trigonal Zn$_4$B$_2$S$_6$O$_{25}$ in P$\bar{3}$, no. 147 was studied in r2SCAN, where its volume equals 11.2 Å³ per atom.
Within r2SCAN, V4MoIr5 in P4/mmm is found to have a states at the Fermi level per eV per atom of its element (V 3d) of 1.13, a states at the Fermi level per eV per atom of its element (Mo 4d) of 0.64 and a states at the Fermi level per eV per atom of its element (Ir 5d) of 0.36.
orthorhombic SrFe$_3$(PO$_4$)$_3$ in Imma, no. 74 was studied in r²SCAN+U shifted to the HSE06 gap, where its refractive index at 589 nm (along a) equals 1.99, its refractive index at 589 nm (along b) equals 1.82 and its refractive index at 589 nm (along c) equals 1.89.
Within r2SCAN, tetragonal CaMgPdGe$_2$ in I$\bar{4}$m2, no. 119 is found to have a unscreened plasma energy of free electrons of 4.41 eV, a least unscreened plasma energy over polarisations of 4.09 eV, a lowest plasmon of 14.42 eV, a sunlight absorbed by an opaque piece of 48 %, a daylight through a 10 nm film of 33 % and a width of hyperbolic range of 0.00 eV.